LDA predicts that wurtzite AlN containing 33.3 at.% lutetium relative to total cations ((0001) film, +3% biaxial strain, one Al32Lu16N48 SQS, single-domain) (remark: not checked against measurements) has an elastic stiffness coefficient c11 (Voigt notation) of 260 GPa, an elastic stiffness coefficient c12 (Voigt notation) of 127 GPa, an elastic stiffness coefficient c13 (Voigt notation) of 127 GPa, an elastic stiffness coefficient c33 (Voigt notation) of 169 GPa and an elastic stiffness coefficient c44 (Voigt notation) of 107 GPa.

r2SCAN gives a Ga atom (bonded to 4 O; 3.73 Å from the defect) at interstitial H (charge -1; as a hydroxyl; nearest metals Ga at 2.4 Å, In at 2.5 Å, Zn at 2.5 Å, In at 2.8 Å and In at 2.8 Å) in amorphous InGaZnO4 (cooled at 270 K/ps) (remark: such values missed their lab check; a learned potential made the glass; metals trap two of the electrons, and in HSE06 such forms are almost never as stable as charge +1; includes a lasting rearrangement of the glass) a NQCC C_Q for Ga-71 of -17.3 MHz and an EFG tensor asymmetry of 0.18.

r2SCAN+rVV10 predicts that wurtzite GaN alloyed with Zn and Ta at 4.17% and 2.08% of the cation sites, respectively (zero stress, single Ga45Zn2TaN48 SQS, homogeneous polarization switching via the nonpolar h-BN-like phase) has a mean displacement of the anion sublattice relative to the cation sublattice of 1.274 Å and an average effective charge carried by an anion during switching of -2.97 e.

r2SCAN+rVV10 gives fluorine incorporated on the arsenic sublattice in zinc-blende indium(III) arsenide (F-43m, no. 216) a closest fluorine–indium distance, charge state +2 of 2.25 Å, an off-center distance of the F dopant, charge state +2 of 0.75 Å, a closest fluorine–indium distance, charge state 0 of 2.24 Å and an off-center distance of the F dopant, charge state 0 of 1.10 Å.

r2SCAN+rVV10 gives a surface Ti atom (bonded to 8 Si, and to Cl of the adsorbate; 0.1 Å above the adsorbate-free surface's top heavy atom) beside reacted ClF3 (split into Cl (on Ti) and 3 × F (on Ti)) on bare (001) surface of C54-TiSi2 (at a coverage of 0.64/nm²) (remark: the thin slab distorts; the surface is metastable, as it has a lower form; other products may be lower) a minimum Ti–Si bond length of 2.64 Å, a Ti-Si bond length (max) of 2.91 Å and a length of the Ti-Cl bond to the adsorbed species of 2.25 Å.

HSE06 predicts that carbon incorporated on the oxygen sublattice adjacent to an oxygen vacancy defect in hafnia (HfO2) (Pca21, no. 29) (lowest-energy configuration for each charge state) (remark: not checked against measurements) has a minimum eigenvalue of the elastic dipole tensor P(q = -4), electron chemical potential at the VBM (positive for a defect that expands the host) of -0.9 eV, a middle principal elastic dipole moment at charge -4, Fermi level at VBM (sign convention: positive expands the crystal) of 22.8 eV and a P_max(q = -4, EF = E_VBM), largest eigenvalue of the elastic dipole tensor (positive = expansion) of 27.2 eV.

r2SCAN ΔSCF gives an added N atom (bonded to 1 Ti at 1.88 Å and 2 Hf at 2.10 to 2.12 Å; 2.1 Å into the amorphous HfO2 from the electrode's outer plane) at interstitial N (2.1 Å into the amorphous HfO2 from the electrode's outer plane) in a stack of MIM capacitor with TiN(001) electrodes, amorphous HfO2 and amorphous SiO2 dielectrics and 1.7 added O per nm² (remark: atoms' shifts narrowly missed their lab check; one small model of the interface; includes a wider rearrangement of the stack) a N 1s BE (vs. EF, calibrated to one measured line) of 395.96 eV and a N 1s CLS vs. the average BE in the defect-free electrode interior of -1.21 eV.

PBE0-D3(BJ) on r2SCAN+rVV10 geometries predicts that the reaction Hf-O + H2 → Hf-H + H-O of one molecule with one Hf-O bond in amorphous HfSiO4 (at one 2.24 Å bond picked as typical, with the attacked Hf bonded to 6 O, and the leaving O to 1 Si and 2 Hf at angles of 104° and 127° to the bond) (remark: a learned potential made the glass; the attacked bond doesn't fully break) has a computed supercell bandgap at the Γ point in the transition state of 6.60 eV and a computed Eg(Γ) of the product cell of 6.30 eV.